| compound | space group | theory | result |
|---|---|---|---|
| TiV2Ir | F-43m | DFT-r2SCAN | spontaneous magnetization 0.18 T; spin polarization at EF -78 % |
| C14H16N2NiO6 | P21/c | r²SCAN+rVV10 | spontaneous magnetization 0.071 T |